DFT results

Crystal & Symmetry & Theory & Incompressibility [GPa] \\
\hline
monoclinic Sr3Pd4Al7 & C2/m, No. 12 & r²SCAN & 62 \\
monoclinic Ti2V2Mo3 & C2/m, No. 12 & r²SCAN & 167 \\
Nb2PtAl3 & P63/mmc & r²SCAN & 179 \\
LiMnTiF6 & P321 & r2SCAN+U & 82 \\